Q: What does Boltzmann equation in PET-OMat, on a structure that the potential relaxed and DFT didn't give for Ca2V3O8 (space group C2/m) (temperature: 300)?
A: The mean width of the phonons, as a share of their frequency, at 300 K by the Boltzmann equation in a learned potential is 2.91 %, the share of the lattice thermal conductivity that is tunnelling between modes at 300 K by the Boltzmann equation in a learned potential is 8.33 %, the share of the heat-carrying phonons' scattering that is by four-phonon collisions at 300 K by the Boltzmann equation in a learned potential is 5.2 % and the free path beyond which half of the heat is carried at 300 K by the Boltzmann equation in a learned potential is 33.9 nm.

Q: What does Boltzmann equation in PET-OMat, on a structure that the potential relaxed and DFT didn't give for Li4UO5 (space group I4/m) (temperature: 300)?
A: The mean width of the phonons, as a share of their frequency, at 300 K by the Boltzmann equation in a learned potential is 12.74 %.

Task: estimate the Boltzmann equation in PET-OMat, on a structure that the potential relaxed and DFT didn't result for CaCu(SeO3)2 (space group C2/c) (temperature: 300).
Answer: mean width of the phonons, as a share of their frequency, at 300 K by the Boltzmann equation in a learned potential 3.53 %, share of the lattice thermal conductivity that is tunnelling between modes at 300 K by the Boltzmann equation in a learned potential 16.94 %, share of the heat-carrying phonons' scattering that is by four-phonon collisions at 300 K by the Boltzmann equation in a learned potential 9.0 % and free path beyond which half of the heat is carried at 300 K by the Boltzmann equation in a learned potential 8.7 nm

Task: estimate the Boltzmann equation in PET-OMat, on a structure that the potential relaxed and DFT didn't result for SrNi4O8 (space group R-3m) (temperature: 300).
Answer: mean width of the phonons, as a share of their frequency, at 300 K by the Boltzmann equation in a learned potential 1.70 %, share of the lattice thermal conductivity that is tunnelling between modes at 300 K by the Boltzmann equation in a learned potential 8.00 %, share of the heat-carrying phonons' scattering that is by four-phonon collisions at 300 K by the Boltzmann equation in a learned potential 2.0 % and free path beyond which half of the heat is carried at 300 K by the Boltzmann equation in a learned potential 12.1 nm

Q: What does Boltzmann equation in PET-MAD, on a structure that the potential relaxed and DFT didn't give for ZrTe4 (space group P4/mcc) (temperature: 300, grain: 50)?
A: The mean width of the phonons, as a share of their frequency, at 300 K by the Boltzmann equation in a learned potential is 1.55 %, the share of the lattice thermal conductivity that is tunnelling between modes at 300 K by the Boltzmann equation in a learned potential is 1.48 %, the share of the heat-carrying phonons' scattering that is by four-phonon collisions at 300 K by the Boltzmann equation in a learned potential is 4.7 % and the free path beyond which half of the heat is carried at 300 K by the Boltzmann equation in a learned potential is 65.7 nm.

Task: estimate the Boltzmann equation in PET-OMat, on a structure that the potential relaxed and DFT didn't result for Li3Ni5O10 (space group P1) (temperature: 300, grain: 50).
Answer: mean width of the phonons, as a share of their frequency, at 300 K by the Boltzmann equation in a learned potential 3.23 %, share of the lattice thermal conductivity that is tunnelling between modes at 300 K by the Boltzmann equation in a learned potential 15.94 % and share of the heat-carrying phonons' scattering that is by four-phonon collisions at 300 K by the Boltzmann equation in a learned potential 4.5 %

Task: estimate the Boltzmann equation in PET-OMat, on a structure that the potential relaxed and DFT didn't result for α-MnMoO4 (temperature: 300).
Answer: mean width of the phonons, as a share of their frequency, at 300 K by the Boltzmann equation in a learned potential 8.00 %

Task: estimate the Boltzmann equation in PET-OMat, on a structure that the potential relaxed and DFT didn't result for NiHfBr6 (space group R3) (temperature: 300).
Answer: mean width of the phonons, as a share of their frequency, at 300 K by the Boltzmann equation in a learned potential 5.09 %, share of the lattice thermal conductivity that is tunnelling between modes at 300 K by the Boltzmann equation in a learned potential 7.27 %, share of the heat-carrying phonons' scattering that is by four-phonon collisions at 300 K by the Boltzmann equation in a learned potential 11.3 % and free path beyond which half of the heat is carried at 300 K by the Boltzmann equation in a learned potential 30.7 nm

Task: estimate the Boltzmann equation in PET-OMat, on a structure that the potential relaxed and DFT didn't result for LiCrGeO4 (space group Imma) (temperature: 300).
Answer: mean width of the phonons, as a share of their frequency, at 300 K by the Boltzmann equation in a learned potential 1.00 %, share of the lattice thermal conductivity that is tunnelling between modes at 300 K by the Boltzmann equation in a learned potential 2.00 %, share of the heat-carrying phonons' scattering that is by four-phonon collisions at 300 K by the Boltzmann equation in a learned potential 2.0 % and free path beyond which half of the heat is carried at 300 K by the Boltzmann equation in a learned potential 86.3 nm

Q: What does Boltzmann equation in PET-MAD, on a structure that the potential relaxed and DFT didn't give for Sc2CuSe (space group Cmcm) (temperature: 300)?
A: The mean width of the phonons, as a share of their frequency, at 300 K by the Boltzmann equation in a learned potential is 1.06 %, the share of the lattice thermal conductivity that is tunnelling between modes at 300 K by the Boltzmann equation in a learned potential is 3.31 %, the share of the heat-carrying phonons' scattering that is by four-phonon collisions at 300 K by the Boltzmann equation in a learned potential is 10.7 % and the free path beyond which half of the heat is carried at 300 K by the Boltzmann equation in a learned potential is 13.2 nm.

Q: What does Boltzmann equation in PET-OMat, on a structure that the potential relaxed and DFT didn't give for La4AuTe3 (space group Cmmm) (temperature: 300)?
A: The mean width of the phonons, as a share of their frequency, at 300 K by the Boltzmann equation in a learned potential is 1.19 %, the share of the lattice thermal conductivity that is tunnelling between modes at 300 K by the Boltzmann equation in a learned potential is 3.64 %, the share of the heat-carrying phonons' scattering that is by four-phonon collisions at 300 K by the Boltzmann equation in a learned potential is 14.9 % and the free path beyond which half of the heat is carried at 300 K by the Boltzmann equation in a learned potential is 26.2 nm.

Task: estimate the Boltzmann equation in PET-OMat, on a structure that the potential relaxed and DFT didn't result for CuNiMnO4 (space group P4322) (temperature: 300, grain: 20).
Answer: mean width of the phonons, as a share of their frequency, at 300 K by the Boltzmann equation in a learned potential 1.70 %, share of the lattice thermal conductivity that is tunnelling between modes at 300 K by the Boltzmann equation in a learned potential 6.82 %, share of the heat-carrying phonons' scattering that is by four-phonon collisions at 300 K by the Boltzmann equation in a learned potential 5.4 % and free path beyond which half of the heat is carried at 300 K by the Boltzmann equation in a learned potential 52.3 nm